Calculated properties

Zn2HfSiO6 in R3, No. 146 by DFT (LDA) (remark: doubtful: it includes the strain energy of another functional's geometry) → mixing enthalpy with respect to R3c ZnHfO3 and R3c ZnSiO3 -5.966 meV atom⁻¹